Computed values

| compound | space group | case | measured | functional | result |
|---|---|---|---|---|---|
| Ge3Si3N8 | Pm | Al substituting for Si (site 2 of 3), 1 in 6 | - | PBE | unit-cell edge length a 7.913 Å; lattice parameter b 3.028 Å; c 7.975 Å; mean dopant–neighbour distance over the 4 closest atoms 1.839 Å; relative change in volume per atom 1.792 % |
| GeSi₇ | R3m, rhombohedral | Al incorporated on the Ge sublattice, 1 of 4 replaced | - | PBEsol | unit-cell edge length a 3.861 Å; c 38.03 Å; mean dopant–neighbour distance over the 4 closest atoms 2.418 Å; relative change in volume per atom 0.497 % |
| Hf3CN2 | P-3m1 | - | - | LDA | unit-cell edge length a 3.190 Å; c 7.788 Å; ρ_calc 13.92 g/cc; mean distance to the closest neighbouring atom 2.238 Å; shortest interatomic distance 2.231 Å |
| CdInAlO₄ (cadmium indium aluminum oxide) | R3m, rhombohedral | - | - | PBE | unit-cell edge length a 3.353 Å; c 27.23 Å |
| Al₂GaP₂As | P3m1, trigonal | - | - | PBE | unit-cell edge length a 3.947 Å; c 9.668 Å |
| CoAl₄ intermetallic | R3̄m, rhombohedral | Mn incorporated on the Co sublattice, 14.3% Mn-doped | - | PBE | unit-cell edge length a 2.829 Å; c 32.24 Å; mean dopant–neighbour distance over the 6 closest atoms 2.550 Å; relative change in volume per atom 0.520 % |
| Sn3GeSi2N8 | Pm | Ce substituting for Sn (site 1 of 3), 1 in 6 | - | PBE | unit-cell edge length a 8.501 Å; lattice parameter b 3.182 Å; c 8.293 Å; mean dopant–neighbour distance over the 4 closest atoms 2.234 Å; relative change in volume per atom 1.119 % |
| SrWO₄ (strontium tungsten oxide) | C2/c, monoclinic | Mo incorporated on the W sublattice, 1 of 4 replaced | - | PBEsol | unit-cell edge length a 7.636 Å; lattice parameter b 11.84 Å; c 5.400 Å; mean dopant–neighbour distance over the 4 closest atoms 1.777 Å; relative change in volume per atom -0.061 % |
| MgAu₂Al intermetallic | P6₃/mmc, hexagonal | - | - | PBE | unit-cell edge length a 4.412 Å; c 8.713 Å; ρ_calc 10.06 g/cc; mean distance to the closest neighbouring atom 2.723 Å; shortest interatomic distance 2.658 Å |
| TiNb₂Mo₅ intermetallic | Cm, monoclinic | Ta incorporated on the Mo sublattice (next to 8 Mo, 5 Nb and 1 Ti), with 5% tantalum and -2.4% equibiaxial strain parallel to (001) in the ordered crystal's frame | - | PBE | unit-cell edge length a 9.360 Å; lattice parameter b 4.409 Å; c 6.513 Å; mean dopant–neighbour distance over the 14 closest atoms 2.943 Å; relative change in volume per atom 0.370 % |
| Li₂ZrRh₄Bi intermetallic | R3̄m, rhombohedral | Ag incorporated on the Rh sublattice (14-fold site), 6.25% Ag-doped | - | PBE | unit-cell edge length a 4.465 Å; c 22.05 Å; mean dopant–neighbour distance over the 14 closest atoms 2.960 Å; relative change in volume per atom 1.353 % |
| Ni₃AuIn₂ intermetallic | I4mm, tetragonal | - | - | PBEsol | unit-cell edge length a 3.870 Å; c 12.45 Å; ρ_calc 10.73 g/cc; mean distance to the closest neighbouring atom 2.519 Å; shortest interatomic distance 2.421 Å |
| PtCuAl₃ intermetallic | P3m1, trigonal | - | - | PBE | unit-cell edge length a 4.238 Å; c 5.075 Å; ρ_calc 7.143 g/cc; mean distance to the closest neighbouring atom 2.493 Å; shortest interatomic distance 2.458 Å |
| Ni₃Si (nickel silicide) | Pm3̄m, cubic | - | a = 3.5 Å (L1_2), density = 7.87 g/cm³ (cubic, calculated from X-ray lattice constants) | PBEsol | unit-cell edge length a 3.461 Å; ρ_calc 8.178 g/cc; mean distance to the closest neighbouring atom 2.447 Å; shortest interatomic distance 2.447 Å |
| SnGeSSe | Pmc2₁, orthorhombic | - | - | PBEsol | unit-cell edge length a 3.910 Å; lattice parameter b 4.217 Å; c 10.98 Å; ρ_calc 5.544 g/cc; mean distance to the closest neighbouring atom 2.512 Å; shortest interatomic distance 2.384 Å |
| In₄PAs₃ | R3m, rhombohedral | - | - | r2SCAN | unit-cell edge length a 4.284 Å; c 41.95 Å |